Computed values

Q: What does DFT (r2SCAN) give for FeNiPd2 in P4/mmm?
A: The largest site-resolved magnetic moment is 3.48 μB, the saturation magnetisation μ_0M_s is 1.07 T, the absolute value of the spin polarization at EF is 64 % and the energy by which FM order is favored over the best competing order is 62 meV per magnetic atom.

Q: What does r2SCAN+U give for Mg₆VO₇ in R3̄?
A: The largest site-resolved magnetic moment is 2.24 μB, the saturation magnetisation μ_0M_s is 0.00 T and the energy by which FM order is favored over the best competing order is -3 meV per magnetic atom.

Task: estimate the DFT (r2SCAN) result for CrFeNi2B4 in Pmm2.
Answer: largest site-resolved magnetic moment 1.96 μB, saturation magnetisation μ_0M_s 0.00 T, absolute value of the spin polarization at EF 0.00 % and energy by which FM order is favored over the best competing order -43 meV per magnetic atom

Q: What does r2SCAN+U+rVV10 give for TiCl₂ in Cmcm (remark: the magnetic order is undecided)?
A: The largest site-resolved magnetic moment is 1.40 μB and the saturation magnetisation μ_0M_s is 0.00 T.

Task: estimate the DFT (r2SCAN) result for Co₁₇Al₁₅ in P4/mmm (remark: the magnetic order is undecided).
Answer: largest site-resolved magnetic moment 2.24 μB, saturation magnetisation μ_0M_s 0.00 T, absolute value of the spin polarization at EF 0.00 % and energy by which FM order is favored over the best competing order -1 meV per magnetic atom

Task: estimate the DFT (r2SCAN) result for BaSrCrWO6 in F-43m.
Answer: largest site-resolved magnetic moment 2.18 μB, saturation magnetisation μ_0M_s 0.19 T, absolute value of the spin polarization at EF 100 % and energy by which FM order is favored over the best competing order 228 meV per magnetic atom

Q: What does r2SCAN+U give for MnF4 in I41md?
A: The largest site-resolved magnetic moment is 2.39 μB, the saturation magnetisation μ_0M_s is 0.61 T and the energy by which FM order is favored over the best competing order is 1 meV per magnetic atom.

Task: estimate the DFT (r2SCAN) result for SmMnSbO in P4/nmm (remark: 4f moments left out).
Answer: largest site-resolved magnetic moment 4.02 μB, saturation magnetisation μ_0M_s 0.00 T and energy by which FM order is favored over the best competing order -346 meV per magnetic atom

Q: What does r2SCAN+U give for CuO in Pm3̄m?
A: The largest site-resolved magnetic moment is 0.51 μB, the saturation magnetisation μ_0M_s is 0.00 T, the absolute value of the spin polarization at EF is 0.00 % and the energy by which FM order is favored over the best competing order is -107 meV per magnetic atom.
In experiments on CuO (phase not stated), the ordered moment is 0.68 μB (for Cu, very low temperature).

Task: estimate the r2SCAN+rVV10 result for Mn2MoGe in I4/mmm.
Answer: largest site-resolved magnetic moment 3.40 μB, saturation magnetisation μ_0M_s 0.00 T, absolute value of the spin polarization at EF 0.00 % and energy by which FM order is favored over the best competing order -105 meV per magnetic atom

Q: What does r2SCAN+U give for ZrV3O8 in Pc?
A: The largest site-resolved magnetic moment is 0.84 μB, the saturation magnetisation μ_0M_s is 0.29 T and the energy by which FM order is favored over the best competing order is 1 meV per magnetic atom.

Task: estimate the r2SCAN+U result for TiNbO₄ in C2/c (remark: the magnetic order is undecided).
Answer: largest site-resolved magnetic moment 0.78 μB, saturation magnetisation μ_0M_s 0.18 T and energy by which FM order is favored over the best competing order 0.3 meV per magnetic atom

Q: What does DFT (r2SCAN) give for Sc₈Zn₃B₁₂ in Imm2 (remark: the magnetic order is undecided)?
A: The largest site-resolved magnetic moment is 0.13 μB, the saturation magnetisation μ_0M_s is 0.01 T, the absolute value of the spin polarization at EF is 4 % and the energy by which FM order is favored over the best competing order is 2 meV per magnetic atom.

Task: estimate the r2SCAN+U result for Ni5O7 in C2/m.
Answer: largest site-resolved magnetic moment 1.66 μB, saturation magnetisation μ_0M_s 0.00 T and energy by which FM order is favored over the best competing order -90 meV per magnetic atom

Q: What does DFT (r2SCAN) give for Co₃PtBe₄ in P4/mmm?
A: The largest site-resolved magnetic moment is 0.96 μB, the saturation magnetisation μ_0M_s is 0.00 T, the absolute value of the spin polarization at EF is 0.00 % and the energy by which FM order is favored over the best competing order is -33 meV per magnetic atom.

Q: What does DFT (r2SCAN) give for BaCoN in Pnma?
A: The largest site-resolved magnetic moment is 1.54 μB and the saturation magnetisation μ_0M_s is 0.00 T.